DFT results

[HSE] monoclinic zirconia (P21/c), complex of fluorine substituting for oxygen and yttrium substituting for zirconium, charge +1, spin 1/2, on the O site with 3 Zr at a mean 2.09 Å, about C1 symmetry, nucleus: O with 3 Zr at 2.05 to 2.18 Å, 2.82 Å from the atom with the most spin: l = 1 component of the spin population in the atom's PAW sphere = 0.039 electrons
[HISS] rutile tin dioxide, cadmium substituting for tin, total magnetic moment 1 μB for q = -1 and 0 μB for q = -2: configuration coordinate displacement ΔQ for the -1/-2 transition = 3.42 amu^½ Å, ΔR_max between charge states -1 and -2 = 0.17 Å
[r²SCAN] bulk BAs (F-43m) in which 1.56% of the arsenic sites are occupied by sulfur (impurity density 5.7×10²⁰ cm⁻³), host at its undoped r2SCAN lattice constants, with an ordered array of neutral impurities (remark: not checked against measurements): average linear lattice strain if the cell were allowed to relax = -0.076 %, dopant-induced linear strain normalized to dopant density = -1.34 Å³, computed shift in band-gap energy when only the dopants' lattice strain is included = -0.002 eV
[r²SCAN-D4/SMD//B3LYP-D4] oxidation of the SiGe model compound Ge(SiH3)2(OH)–H at the Ge–H bond with HO2⁻ in aqueous solution, 3 extra explicit waters, c(etchant) = 1 mol/L, oxidation in one step (remark: this method missed its lab check): complexation free energy at 25 °C (reactant complex minus separated reactants) = 17.7 kJ mol⁻¹, Gibbs energy barrier ΔG‡ from separated reactants, new Ge-O and H-O bonds, cleaved Ge-H and O-O bonds and H transfer, 25 °C = 62.3 kJ mol⁻¹, Gibbs free energy change from the separated reactants to the product complex at 25 °C = -362.3 kJ mol⁻¹
[DD-r²SCAN + one-dimensional multiphonon theory with HSE06 coupling] gallium nitride, complex of sulfur substituting for nitrogen and a vacancy on the gallium sublattice, total spin moment of 3 μB in the +1 charge state and 2 μB in the 0 charge state, with a metastable structure in the 0 charge state (remark: the spin is unsure; from an extrapolated curve; such values missed their lab check badly, and real capture can be far faster): hole-capture cross section of the 0 charge state at 300 K, direct multiphonon process = 1.2e-17 cm²
[B3LYP-D4/C-PCM] first transition state in the aqueous cleavage of the Sn-O bond of Sn(OH)3-OZn(OH)(H2O)2 (a cluster model of an oxide of In, Ga, Zn or Sn, such as IGZO or ITO) by H2O2 (keeping its O-O bond), 3 further explicit waters, etchant at 1 mol/L, a path on which the metal first binds the new group; at this point: Sn-O forms: Sn–O distance to the leaving group = 2.088 Å, magnitude of the imaginary frequency ν‡ = 73 1/cm, length of the forming Sn–O bond = 3.203 Å, angle between the forming bond and the leaving-group bond = 73 degrees
[LAK on r²SCAN geometries] amorphous In-Ga-Zn-O (In:Ga:Zn = 2:3:1), Ga atom (neighbours O at 1.82, 1.91 and 1.92 Å; H at 1.61 Å; nearest metal Ga at 2.87 Å; 1.62 Å from the defect) at an O vacancy holding one H (charge +1; as H on metal; the missing O was bonded to 2 Ga and 1 Zn; nearest metals Ga at 1.7 Å, Ga at 1.7 Å, Zn at 2.6 Å, Ga at 3.5 Å and Zn at 3.5 Å) (remark: such values missed their lab check; a learned potential made the glass; includes a lasting rearrangement of the glass): ⁷¹Ga quadrupolar coupling constant C_Q = -16.6 MHz, asymmetry parameter η of the electric field gradient tensor = 0.82
[ωB97X-D3(BJ)] abstraction ZrF4(g) + GeH3(g) → ZrF3(g) + GeH3F(g): entropy change of the reaction at 298 K and 1 bar = 13.4 J/(mol K), ΔZPE of reaction = 6.5 kJ mol⁻¹
[r²SCAN+rVV10] hydroxylated hexagonal La2O3(0001) (10.0 OH/nm²), surface O atom (bonded to 2 La, and to Zr of the adsorbate; 0.1 Å below the adsorbate-free surface's top heavy atom) beside the adsorbed product of the step O-H* + O-Zr(C5H5)(NMe2)2* → (O)2Zr(C5H5)(NMe2)* + HNMe2 (earlier: ZrCp(NMe2)3 binds at O-H and loses NMe2 as HNMe2), surface coverage 0.83 nm⁻² (remark: one of several forms of this termination; the surface is metastable, as it has a lower form; the product may have lower forms): interatomic distance between bonded O and La atoms = 2.46 Å, O–Zr bond length to the adsorbate = 1.97 Å
[HSE] a Ga vacancy near the interface of pseudomorphic Al0.25Ga0.75N on GaN(0001), 1.0 Å into the GaN from interface 1, the Ga face, (0001), of GaN against Al0.25Ga0.75N, at a site bonded to 4 N (remark: one site in one model; this method missed its lab check): defect effective U parameter centered on charge state -1 = 0.43 eV, defect effective U parameter centered on charge state -2 = 0.40 eV
[PBEsol ΔSCF on r²SCAN+rVV10 geometries] hydroxylated (-111) facet of m-HfO2 bearing 2.3 terminal and 2.3 bridging OH groups plus 2.3 adsorbed H2O per nm², N atom (bonded to 2 C and Hf; N-C 1.44 to 1.46 Å, N-Hf 2.04 Å) of intact adsorbed Hf(NMe2)4, surface coverage 0.76 nm⁻² (remark: its lab check passed, but had no case like this; at best metastable, as a reacted form is lower; a bond of the surface opens): N 1s core ionization energy (relative to the vacuum level of the surface with no adsorbate, calibrated using one experimental peak) = 402.53 eV
[r²SCAN+rVV10] SiBCN (amorphous, 8 at% H, model formula Si28B24N54C8H10), reaction Si-N + CH3OH → Si-OCH3 + H-N of one molecule with one Si-N bond, average of 3 typical bonds (remark: barely checked against measurements; the glass is a bond-switching model; this glass's gap and easiest reactions may be those of defects; probably about 0.2 eV too low, to judge by coupled cluster on molecules; many such bonds gave no path; at some sites the attacked bond doesn't fully break): energy of the transition state with respect to the separated reactants (free molecule and glass) = 2.67 eV, ETS − E(lowest state of the molecule beside the bond) = 2.79 eV